DFT results

GaMgF5 (C222_1, #20) by HSE06 => ε_inf 2.08, optical index n 1.44, birefringence Δn 0.019, reflectance R (hν < Eg) 0.033, electronic dipole polarizability 4.85 Å³ per formula unit